[ωB97X-D3(BJ)] intermediate of the gas-phase ligand exchange Hf(N(CH3)2)4 + BCl3 → Hf(N(CH3)2)3Cl + BCl2N(CH3)2, 2S+1 = 1, both reactant-side and product-side bonds present: Hf–N separation for the bond that undergoes scission in the reaction = 2.36 Å, MBO(Hf–N) for the bond broken during the reaction = 0.38, B–Cl separation for the bond that undergoes scission in the reaction = 1.90 Å, MBO(B–Cl) for the bond broken during the reaction = 0.96, Hf-Cl bond distance (bond that forms during the reaction) = 2.81 Å, bond order (Mayer) of the Hf–Cl bond formed on going from reactants to products = 0.32
[HSE] diamond cubic Si (Fd-3m), Te on Si's site next to interstitial F, charge 0, spin 1/2, about C3v symmetry, nucleus: Si with 4 Si at 2.35 to 2.36 Å, 5.78 Å from the atom with the most spin, mean of 3 alike (remark: the cell is far too small for this state; sensitive to the k-mesh; rough, as it's sensitive to the k-mesh; the isotropic part lacks core polarization): A_iso(²⁹Si) = -24.0 MHz, ²⁹Si anisotropic hyperfine parameter b (with A∥ = a + 2b) = -0.29 MHz
[GGA-PBEsol] hydroxylated α-cristobalite SiO2(101) (single silanols, 4.9 OH/nm²), band of the O-H stretch of weakly hydrogen-bonded OH bonded to Si (the lower in wavenumber of 2 such; 2 modes per cell) at the reacting site before the step O-H* + HfCp(NMe2)3 → O-Hf(C5H5)(NMe2)2* + HNMe2, simulation cell of 1.6 nm² (remark: not checked against measurements; rough, from few k-points): IIR per cell (in-plane, x + y) = 1100 km/mol
[rev-vdW-DF2] bare AlN(10-10) surface, ordered monolayer of the alcohol C4H10O (R-OH → RO* + H*, R = butyl, H* on a surface anion), surface density 2.59 molecules per nm², 2 in each cell (remark: this kind of calculation missed its lab check; such tilts were far too large): mean θ_tilt (tail axis to surface normal) = 89 °
[r2SCAN-D4/SMD//B3LYP-D4] aqueous cleavage of the Si-O bond of Si(CH3)2-O in the ring Si(CH3)2O(SiH2O)3 (a cluster model of a low-k organosilicate) by water, +3 explicit H2O, pure H2O, associative, not the lowest path found (remark: this method missed its lab check): Gibbs free energy barrier at 25 °C (largest rise from the reactants or any preceding minimum) = 128.6 kJ mol⁻¹
[ωB97M-V//ωB97X-D3(BJ)] gas-phase dissociative ionization e⁻ + Te(NHMe)(NEtMe) → Te(NHMe)⁺ + NEtMe + 2 e⁻ (remark: not checked against measurements; a ground state's spin is unsure; spin-contaminated): thermodynamic energy threshold E_thr at 0 K = 9.53 eV
[RPBE on r2SCAN geometries] Zn on W's site in amorphous W36Si14N50, mean over sites (remark: not checked against measurements; a learned potential made the glass; the glass settled further at some sites; only 2 sites gave a value; sites were chosen for an easy hop of the host's atom): migration barrier into a neighboring W vacancy = 0.48 eV
[PBEsol ΔSCF on r2SCAN+rVV10 geometries] F-terminated amorphous HfO2 (6.7 F nm⁻²), surface Hf atom (bonded to 5 O and F, and to Cl of the adsorbate; 3.4 Å below the adsorbate-free surface's top heavy atom) beside reacted Si2Cl6 (split into Cl5FSi2 (with F from the slab, on Hf) and Cl (on Hf)), adsorbed at an areal density of 0.84/nm² (remark: its lab check passed, but had no case like this; one small patch, and a learned potential made the glass; the surface is metastable, as it has a lower form; its calibration, in a metal, may not carry over; other products may be lower; less sure for a transition metal in a compound): Hf 4f7/2 binding energy (referenced to the vacuum level of the adsorbate-free surface, calibrated to one measured line) = 22.19 eV
[RPBE] tetragonal TiBaO3 (No. 99), tetragonal perovskite, pulled along [111] with every other stress component zero (remark: not checked against measurements; in r2SCAN the structure is unstable, or nearly so, even before it's strained; the structure may change to another form before the highest stress; earlier instabilities weren't tested): critical engineering strain εc at peak tensile stress = 12.5 %
[DD-PBE0 on HSE06 geometries] beta-SiC, Fe_Si defect, 3C polytype, charge +2, spin 1, about Td symmetry, nucleus: Si with 4 C at 1.88 to 1.89 Å, 4.37 Å from the atom with the most spin, mean of 6 alike (remark: may be spin-contaminated): integrated spin magnetization in the atom's Voronoi volume = 0.000 electrons
[PBEsol ΔSCF on r2SCAN+rVV10 geometries] β-Si3N4 (10-10) surface without adsorbates, surface Si atom (bonded to 3 N, and to Cl of the adsorbate; 0.4 Å above the adsorbate-free surface's top heavy atom; Si-N 1.68 to 1.76 Å, Si-adsorbate Cl 2.05 Å) beside reacted SiCl4 (split into Cl2Si (on N) and 2 × Cl (on Si)), adsorbed at an areal density of 0.76/nm² (remark: its lab check passed, but had no case like this; other products may be lower): Si 2p3/2 binding energy (referenced to the vacuum level of the adsorbate-free surface, calibrated to one measured line) = 108.12 eV, Si 2p3/2 core-level shift with respect to the substrate line = 0.85 eV
[harmonic transition-state theory on r2SCAN+rVV10//rev-vdW-DF2] Al(CH3)3(ads) → Al(CH3)2(ads) + CH3(ads) on Ru(10-15) at an acac precoverage of 1.8 nm⁻², 1.69 nm² cell, acac: acetylacetonate (remark: the same calculation in rev-vdW-DF2 missed its lab check on clean surfaces' barriers; may be too fast, as any rise to the separated fragments isn't counted): log10 of the forward rate constant in s⁻¹ at 200 °C = 12.0, log10 of the forward rate constant in s⁻¹ at 300 °C = 12.1, log10 of the forward rate constant in s⁻¹ at 400 °C = 12.2, log10 of the reactive sticking coefficient at 300 °C, neglecting site blocking by the layer = 0.0
[RPBE//rev-vdW-DF2] reaction Al(CH3)3* → Al(CH3)2* + CH3* on the Al/Sc termination of Al3Sc(111) precovered by Br at 7.7 per nm², A = 1.16 nm²: apparent activation energy relative to the gas-phase reactant = 3.03 eV
[harmonic transition-state theory on optB88-vdW//rev-vdW-DF2] the reaction Al(CH3)2Cl* → Al(CH3)2* + Cl* on Al/Rh-terminated RhAl(110) precovered with 15.8 Rh per nm², 1.01 nm² cell (remark: the same calculation in rev-vdW-DF2 missed its lab check on clean surfaces' barriers; may be too fast, as any rise to the separated fragments isn't counted): log10 of the reaction probability per incident gas molecule at 300 °C = 0.0
[r2SCAN with HSE06 band edges] zircon-type HfSiO4, Pb_Si defect (remark: spin-orbit coupling matters here, and is left out; a charge may not be stable; the host's gap may be too narrow): (0/−) thermodynamic transition level above the valence band edge = 4.20 eV, (0/−) thermodynamic transition level below the conduction band edge = 3.05 eV, (−/2−) thermodynamic transition level above the valence band edge = 4.27 eV, (−/2−) thermodynamic transition level below the conduction band edge = 2.97 eV
[r2SCAN on HSE06 geometries] HfZrO4 (Pc), Ga on Hf's site next to N on O's site, polar orthorhombic phase, Hf and Zr in alternate (001) planes, charge +1, spin 1/2, on the O site with 2 Hf and 1 Zr at a mean 2.11 Å, about C1 symmetry, nucleus: Hf with 7 O at 2.08 to 2.30 Å, 3.07 Å from the atom with the most spin: integrated spin magnetization in the atom's Voronoi volume = 0.008 electrons
[HSE] N on O's site near the interface of amorphous HfO2 on amorphous InGaZn4O7, 0.2 Å into the amorphous InGaZn4O7 from interface 2, at a site bonded to 2 Hf + 1 Zn (remark: one site in one model): spin-only total magnetic moment of the supercell, charge state +3 = 0.00 μB, nearest-neighbour distance of the N atom (N–O), q = +3 = 1.412 Å, IAO-based partial atomic charge on N at total charge +3 = -0.17 e
[a mean-field microkinetic model on rev-vdW-DF2 (worse than guessing on published processes)] thermal ALD of TaN on N-terminated ε-TaN(10-11) from TaBr5, then NH3, then H2, doses: 10 Pa for 2 s then 100 Pa for 10 s then 100 Pa for 10 s, with 5 s purges (remark: this model missed its lab check; the model lacks some of a nitride's states, so a lack of growth may be false; no growth of TaN; that may be false, as this functional puts deposition too far uphill; the amount may depend on the film's assumed reach): net areal density of N atoms added per cycle at 300 °C = -0.0055 atoms/nm², net areal density of Ta atoms added per cycle at 300 °C = -0.0055 atoms/nm²
[r2SCAN+rVV10] bare anatase TiO2(001), etch step NF3(g) → 2 F (each on 1 Ti) + NF (on 1 O), with the surface's Ti-O and Ti-O parted (NF3 breaking its N-F bond), cell area 1.28 nm² (remark: the surface is metastable, as it has a lower form): zero-point vibrational energy correction to the barrier from the adsorbed state = -0.04 eV, change in zero-point energy from the separated reactants to the transition state = -0.01 eV, zero-point energy correction to the pre-reaction adsorption energy = 0.04 eV, ZPVE correction to ΔE_rxn (product relative to separated reactants) = 0.03 eV
[r2SCAN-D4/SMD//B3LYP-D4] aqueous cleavage of the Ge-Ge bond of GeH2-Ge on an edge of a ten-atom cage cut from germanium and capped with H, as on a (100) face (a cluster model of germanium) by OH⁻, 1 M etchant, +3 explicit H2O, direct reaction, no adduct formed (remark: this method missed its lab check; the change with temperature is unreliable; ωB97M-V's barriers for Ge and SiGe are far above those from measured etch rates): log10 of the Eyring rate constant per bond (s⁻¹) at 80 °C and 1 M etchant = -3.1
[r2SCAN on r2SCAN+rVV10 geometries] HfS2(P-3m1):Re_Hf 11.1%, 1.7×10²¹ cm⁻³, bulk layered host at its undoped r2SCAN+rVV10 lattice constants, regularly spaced neutral dopants, without spin-orbit effects (remark: not checked against measurements): ΔE on doping (lowest sublevel of the split CB edge, majority spin) = -1.767 eV, percentage spectral weight in the lowest-lying majority-spin level of the split conduction band bottom = 10 %, doping-induced shift of the second-lowest majority-spin CBM sublevel = -1.710 eV, second-lowest split CB-edge level spectral weight, majority spin = 10 %, third-lowest conduction band edge sublevel shift on doping (majority spin) = 0.201 eV, spectral weight of the third-lowest CBM-derived level (majority spin) = 73 %
[PBEsol on r2SCAN geometries] cubic AlSc (No. 221), Y_Al defect (remark: not checked against measurements): dissolution energy of Y with elemental bulk Y and Al as reference states = 1.73 eV
[PBEsol on HSE06 geometries] cubic GaAs, Ga_As–C_As complex, charge 0, spin 1/2, about Cs symmetry, nucleus: Ga with 3 Ga at 2.38 to 2.52 Å, part of the defect and with the most spin (remark: probably depends on the cell's size): integrated spin magnetization in the atom's Voronoi volume = 0.185 electrons
[HSE06 on r2SCAN geometries] amorphous In-Zn mixed oxide with a molar In-to-Zn ratio of 1:1, O atom (bonded to 3 In and 1 Zn; to 2 In and 2 Zn without the defect; 2.68 Å from the defect) at an O vacancy with one H 2.2 Å away (charge -1; as H on metal; the missing O was bonded to 2 In and 1 Zn; the metals nearest to the vacant site are In at 1.6 Å, In at 1.8 Å, Zn at 2.3 Å, In at 3.2 Å and In at 3.3 Å) (remark: such values missed their lab check; a learned potential made the glass; the structure isn't a minimum in HSE06; it may ionize in a larger cell; metals trap two of the electrons, and in HSE06 such forms are almost never as stable as charge +1): ¹⁷O QCC (C_Q) = 2.56 MHz
[RPBE//rev-vdW-DF2] Si2H6(ad) → SiH3SiH2(ad) + H(ad) on Co/Si-terminated CoSi(100) precovered with 13.7 × 10¹⁴ Si atoms/cm², A = 1.17 nm² (remark: it binds differently on the clean surface): change in transition-state energy from the clean surface, with both energies relative to the gas = 1.88 eV
[BEEF-vdW on rev-vdW-DF2 geometries] pristine (111) facet of Pt, ordered monolayer of the thiol C12H23F3S (R-SH → RS* + ½ H2, R = 12,12,12-trifluorododecyl) (remark: not checked against measurements; a small difference, which magnifies errors): ΔE_rxn per additional molecule for a coverage change from 3.75 to 4.28 nm⁻² (exothermic if negative) = -1.3 eV, ΔE_rxn per additional molecule for a coverage change from 4.28 to 5.00 nm⁻² (exothermic if negative) = 0.2 eV
[optB88-vdW//rev-vdW-DF2] the reaction Ni(CH2CHCH2)(Cp)* → Ni(cyclo[CCHCHCHCH])(CH2CHCH2)* + H* on Ni-terminated δ-Ni2Si(100) (axes b < a < c) precovered with 2.9 N(CH3)2 per nm², 1.05 nm² cell (remark: the same calculation in rev-vdW-DF2 missed its lab check on clean surfaces' barriers; the layer rearranges into a higher form than its reference, and a lower one may exist): apparent activation energy relative to the gas-phase reactant = -0.32 eV
[HSE06 on r2SCAN geometries] amorphous In2O3, O atom (bonded to 4 In; 3.97 Å from the defect) at an O vacancy (charge +2; the missing O was bonded to 3 In; nearest metals In at 2.2 Å, In at 2.4 Å, In at 2.6 Å, In at 3.0 Å and In at 3.4 Å) (remark: such values missed their lab check; a learned potential made the glass): ¹⁷O QCC (C_Q) = 2.11 MHz
[rev-vdW-DF2] reaction Hf(CH3O)(MeCp)2(CH3)* → Hf(cyclo[C(CH2)CHCHCHCH])(CH3O)(MeCp)(CH3)* + H* on Si-terminated HfSi(210) (axes b < c < a) (remark: this method missed its lab check): forward barrier Ea,fwd, referenced to the adsorbed reactant = 1.00 eV, apparent activation energy relative to the gas-phase reactant = -0.90 eV
[r²SCAN] amorphous In-Ga-Zn oxide (In:Ga:Zn = 3:1:1), O atom (bonded to 3 In and 1 Zn; 2.63 Å from the defect) at an O vacancy holding two H (charge +2; as one H on metal and a hydroxyl; the missing O was bonded to 4 In; nearest metals In at 2.1 Å, In at 2.5 Å, In at 2.6 Å, In at 3.1 Å and In at 3.7 Å) (remark: such values missed their lab check; a learned potential made the glass): ¹⁷O QCC (C_Q) = 2.41 MHz, quadrupolar asymmetry parameter ηQ = 0.62
[r2SCAN ΔSCF on HSE06 geometries] orthorhombic Hf0.5Zr0.5O2(100) on amorphous SiO2, Si atom (bonded to 4 O at 1.60 to 1.65 Å; 3.0 Å from the defect's centre; 1.0 Å into the amorphous SiO2 from the interface) at an O vacancy with 2 La in place of Hf and Zr beside it (charge 0; 0.8 Å into the orthorhombic Hf0.5Zr0.5O2 from the interface) in a stack (remark: atoms' shifts narrowly missed their lab check; one small model of the interface; the alloy is an ordered stand-in; includes a wider rearrangement of the stack; atoms move off their sites; the frozen core made Si's shifts 12% too large in test molecules): defect-induced shift in the Si 2p binding energy of the same atom = 0.58 eV
[detailed balance with unit sticking on r2SCAN+rVV10//rev-vdW-DF2] AlH2(dmap) adsorbed on Al/Cu-terminated θ-CuAl2(101), dmap: 1-dimethylamino-2-propoxide (remark: the same calculation in rev-vdW-DF2 missed its lab check on binding energies; a bond is so stretched that an adsorbate may be little more than its pieces): log10 k_des (s⁻¹) at 200 °C = -5.1, log10 k_des (s⁻¹) at 300 °C = -1.1, log10 k_des (s⁻¹) at 400 °C = 1.7